Computed values

PBEsol+U+SOC run on GdKTe2 (R-3m, rhombohedral) finished: largest spin moment on one atom = 6.850 μB, largest orbital moment on one atom, in size = 0.004 μB